Calculated properties

Compound; Symmetry; Case; Theory; Remark; Result
0.5 ML O(3-fold hollow)/Mo(110)-(2×1); -; Si atom (bonded to H and 3 C) of intact adsorbed SiHMe3, at a coverage of 0.89/nm²; RPBE ΔSCF on r2SCAN+rVV10 geometries; "not checked against measurements; at best metastable, as a reacted form is lower"; core-level Si 2p3/2 binding-energy shift (relative to Si bonded to H and 3 C in gaseous SiHMe3, after adding the adsorbate-free surface's work function) -0.77 eV
regular Si-N bond near the interface of Si3N4 on the polar faces of GaN; -; 1.1 Å into the amorphous Si3N4 from interface 2, the N face, (000-1), of GaN against Si3N4, total charge 0, reaction: Si-N + H2O → Si-OH + H-N; RPBE + transition-state theory with a kT/h prefactor; "one path at one site in one model; the bonds that change differ from those named; an end point may not be fully relaxed; may include a change elsewhere in the stack; more than one step, with one saddle converged; not checked against measurements"; "decadic logarithm of the forward rate constant in 1/s, corrected for zero-point energy, at 125 °C -8.4; decadic logarithm of the forward rate constant in 1/s, corrected for zero-point energy, at 400 °C 0.5"
Cu3Ti-type Cu₃Sn; -; r2SCAN-relaxed structure, a < c < b; LAK; -; "product of bulk resistivity and electron mean free path for current along a, with constant mean free path 9.54 ×10⁻¹⁶ Ω m²; product of bulk resistivity and electron mean free path for current along b, with constant mean free path 9.36 ×10⁻¹⁶ Ω m²; ρ₀λ product along c (constant mean free path approximation) 10.4 ×10⁻¹⁶ Ω m²; constant-mean-free-path ρλ (harmonic mean over the three principal axes) 9.73 ×10⁻¹⁶ Ω m²"
gas-phase reaction YCl2(NEt2) → YCl2 + NEt2; -; -; ωB97M-V//PBE0-D3(BJ); not checked against measurements; "bond dissociation enthalpy at 298 K 372.5 kJ/mol; reaction Gibbs free energy at 298 K and 1 bar 320 kJ/mol; reaction Gibbs free energy at 500 K and 1 bar 282 kJ/mol; reaction Gibbs free energy at 700 K and 1 bar 244 kJ/mol"
a-InGaZnO₄ (6.9 OH/nm²); -; "C atom (bonded to 3 H and Ga; one of 3 alike) of intact adsorbed GaMe3, at a coverage of 0.86/nm²"; r2SCAN+rVV10; "one small patch, and a learned potential made the glass; the surface is metastable, as it has a lower form; at best metastable, as a reacted form is lower"; "smallest bonded C–H distance 1.09 Å; maximum C–H bond length 1.10 Å; length of the C–Ga bond 1.99 Å; height relative to the topmost heavy atom of the surface before adsorption 1.1 Å"
Hf₀.₅Zr₀.₅O₂ (polar orthorhombic, No. 29) doped with Al and Ta on 3.12% and 3.12% of the cation sites respectively; -; zero external stress, single Hf₁₅Zr₁₅AlTaO₆₄ SQS cell, concerted ferroelectric switching via tetragonal geometry; HSE06 on r2SCAN+rVV10 geometries; -; theoretical bandgap (at the transition state) 5.56 eV
yttrium-doped wurtzite Al₀.₇₅Sc₀.₂₅N (8.33% of cation sites); -; fully relaxed, single Al₃₂Sc₁₂Y₄N₄₈ SQS; HSE06; not checked against measurements; "a-axis lattice parameter 3.285 Å; c 5.029 Å"
beta-Si3N4; P63/m; C on Si's site next to C on Si's site, charge +1, spin 1/2, about Cs symmetry, nucleus: N with 1 C at 1.53 Å and 2 Si at 1.76 to 1.77 Å, 2.41 Å from the atom with the most spin, mean of 2 alike; r2SCAN on HSE06 geometries; in a test radical the isotropic part was over 25% off the all-electron value; "isotropic ¹⁴N hfcc 10.7 MHz; ¹⁴N anisotropic hyperfine constant b (A∥ = a + 2b) 2.41 MHz"
aqueous etching reaction in which HF acts with ethanoic acid to split the Si–N bond of Si(OH)₃-NHSiH₃ (a model cluster for Si3N4); -; reactants plus 3 explicit H2O, preformed etchant complex conc. 1 M, associative mechanism; PBE0-D3(BJ)/SMD//B3LYP-D4; "this method missed its lab check; ωB97M-V's Si-N barriers are far below those from measured etch rates"; "free energy of activation ΔG_act (25 °C, max. rise from reactants or any prior minimum) 36.8 kJ/mol; log10 of the Eyring rate constant per bond (s⁻¹) at 25 °C and 1 M preassociated etchant 6.3"
a-SiO₂ (4.1 OH/nm²); -; "reaction O-[C4H12NSi]* + Zr(NMe2)4 → O-Zr(NMe2)3* + [C4H12NSi]NMe2 (Zr(NMe2)4 = tetrakis(dimethylamido)zirconium) at a full inhibitor layer of bis(dimethylamino)dimethylsilane (bound by SiMe2(NMe2)2 + H* → SiC4H12N* + C2H7N; 2.1 per nm²), less one molecule per cell,, cell footprint 1.45 nm², gas pressure set to 10 Pa"; transition-state theory on rev-vdW-DF2//r2SCAN+rVV10; "not checked against measurements; one patch of a glass that a learned potential made; the reference layer relaxed to a lower form; the slab has a lower form; with estimated vibrations"; log10 of the forward rate constant from the adsorbed state (s⁻¹) at 250 °C -4.5
pre-reaction complex of the gas-phase protolysis GaF₃ + N₂H₄ → Ga(NH₂NH)F₂ + HF; -; singlet state; PW6B95-D3(BJ)//ωB97X-D3(BJ); not checked against measurements; H(298 K) − ΣH(free reactants, 298 K) -156.3 kJ/mol
silyl-transfer reaction Ga(CH₃)₃ + Si₂H₆ → Ga(SiH₃)(CH₃)₂ + SiH₃CH₃ in the gas phase; -; -; ωB97X-D3(BJ); -; "ΔSr(T = 298 K, P = 1 bar) 12.9 J/(mol K); ZPE correction to ΔH_rxn 2.8 kJ/mol"
amorphous In-Ga-Zn oxide (In:Ga:Zn = 4:2:3); -; "O atom (bonded to 2 Ga and 1 Zn; to 1 In, 2 Ga and 1 Zn without the defect; 3.20 Å from the defect) at an O vacancy (charge 0; the missing O was bonded to 3 In and 1 Zn; nearest metals Zn at 1.8 Å, In at 2.1 Å, In at 2.6 Å, In at 2.7 Å and Ga at 3.1 Å)"; HSE06 on r2SCAN geometries; "such values missed their lab check; a learned potential made the glass"; ¹⁷O quadrupolar coupling constant C_Q -2.56 MHz
bare Si(100), with buckled dimers (p(2×2)); -; reaction B2H6 → B2H5* + H*, 1.18 nm² cell; rev-vdW-DF2//r2SCAN+rVV10; "not checked against measurements; other bonds change too"; energy of the adsorbed products relative to the separated reactants -1.55 eV
dissociation of adsorbed SiF₂I₂ into SiF₂I* and I* on Si-terminated NbSi₂(101̄2); -; -; RPBE//rev-vdW-DF2; not checked against measurements; reaction energy with each species adsorbed separately -1.23 eV
interstitial Na in amorphous MgSiO₃; -; midgap Fermi level; PBEsol on r2SCAN geometries; "not checked against measurements; a learned potential made the glass"; q of the most stable charge state 1 e